GGA-PBEsol predicts that IrCr5 [P4/mmm, no. 123] has an average DOS within approximately ±0.2 eV of the Fermi level of 1.016 states/eV per atom, a spin polarization near the Fermi level of 6.79 % and a maximum spin magnetic moment on a single atom of 0.413 Bohr magnetons.
TM gives Pd7Ta [I4/mmm, no. 139] (-1.5% biaxial strain in the (110) plane) an average DOS within approximately ±0.2 eV of the Fermi level of 0.447 states/eV per atom.
r2SCAN meta-GGA predicts that B2 CoGa [Pm-3m] (+0.75% biaxial strain in the (111) plane) has an average DOS within approximately ±0.2 eV of the Fermi level of 0.632 states/eV per atom, an average electron speed at the Fermi level of 2.603 10⁵ m/s, a strain energy per atom of 1.604 meV per atom and an average in-plane stress (tensile positive) of 2.929 GPa.
BEEF-vdW gives Al3Cu4PtAg2 [P3m1, no. 156] an average DOS within approximately ±0.2 eV of the Fermi level of 0.356 states/eV per atom.
HSE06 hybrid DFT gives barium titanium selenide (BaTiSe3) [Pm-3m, no. 221] an average DOS within approximately ±0.2 eV of the Fermi level of 0.137 states/eV per atom.
r²SCAN-L gives moly disulfide (MoS2) [R-3m, no. 166] (on the lattice of NbS2) an average DOS within approximately ±0.2 eV of the Fermi level of 0.468 states/eV per atom and an average electron speed at the Fermi level of 2.979 10⁵ m/s.
WC predicts that HfIrIn5 [P4/mmm] has an average DOS within approximately ±0.2 eV of the Fermi level of 0.451 states/eV per atom.
mBEEF gives Zr3Hf3GeSi2 [P-62m, no. 189] (remark: doubtful) an average DOS within approximately ±0.2 eV of the Fermi level of 0.539 states/eV per atom.
r²SCAN+SOC gives Ni2W2Si3Ge [P4mm] an average DOS within approximately ±0.2 eV of the Fermi level of 0.684 states/eV per atom.
WC gives CuCo2Zr3 [P4/mmm, no. 123] an average DOS within approximately ±0.2 eV of the Fermi level of 0.982 states/eV per atom.
rev-vdW-DF2 gives Ti4MoN5 [I4/mmm, no. 139] an average DOS within approximately ±0.2 eV of the Fermi level of 0.440 states/eV per atom.
HSE06 hybrid DFT predicts that MnP-type molybdenum monoarsenide (-1% biaxial strain in the (001) plane) has an average DOS within approximately ±0.2 eV of the Fermi level of 0.334 states/eV per atom, a strain energy per atom of 2.928 meV per atom and an average in-plane stress (tensile positive) of -2.950 GPa.
r2SCAN meta-GGA gives Zr6MnSn2 [P-62m] (at 4 GPa) an average DOS within approximately ±0.2 eV of the Fermi level of 1.016 states/eV per atom.
GGA-PBEsol predicts that IrZr3 [Pm-3n, no. 223] has an average DOS within approximately ±0.2 eV of the Fermi level of 1.239 states/eV per atom.
GGA-PBEsol predicts that CaCo2Ge2 [I4/mmm] has an average DOS within approximately ±0.2 eV of the Fermi level of 0.450 states/eV per atom.
HSEsol predicts that Ir8Si [I4/mmm, no. 139] (on the lattice of Ni8Si) has an average DOS within approximately ±0.2 eV of the Fermi level of 0.609 states/eV per atom.
GGA-PBEsol predicts that Al3Pd2Hf3 [P-62m, no. 189] (-3% uniaxial strain along [1-100], other dimensions held) has an average DOS within approximately ±0.2 eV of the Fermi level of 0.539 states/eV per atom, a strain energy per atom of 10.56 meV per atom and a uniaxial tensile stress (negative in compression) of -6.457 GPa.
DFT-LDA gives Hg3SnSe4 [I4/mmm, no. 139] an average DOS within approximately ±0.2 eV of the Fermi level of 0.256 states/eV per atom.
MS-B86bl gives CuMo2Ti [P4mm, no. 99] an average DOS within approximately ±0.2 eV of the Fermi level of 0.901 states/eV per atom and an average electron speed at the Fermi level of 2.535 10⁵ m/s.
DFT-LDA gives V4Mo3Co [P4/mmm] an average DOS within approximately ±0.2 eV of the Fermi level of 0.964 states/eV per atom and a maximum spin magnetic moment on a single atom of 0.000 Bohr magnetons.
r²SCAN+rVV10 predicts that Ta2HfS2Se4 [P3m1] has an average DOS within approximately ±0.2 eV of the Fermi level of 0.594 states/eV per atom.
GGA-PBEsol gives Ni4CuCo3 [P4/mmm, no. 123] an average DOS within approximately ±0.2 eV of the Fermi level of 1.004 states/eV per atom, a spin polarization near the Fermi level of -68.32 % and a maximum spin magnetic moment on a single atom of 1.666 Bohr magnetons.
r2SCAN meta-GGA predicts that Au3Li2Er [P4/mmm, no. 123] (remark: not the ground state; doubtful) has an average DOS within approximately ±0.2 eV of the Fermi level of 1.015 states/eV per atom.
HSE06+D3(BJ) predicts that TiSTe [P3m1, no. 156] (+1.2% biaxial strain in the (0001) plane) has an average DOS within approximately ±0.2 eV of the Fermi level of 0.166 states/eV per atom.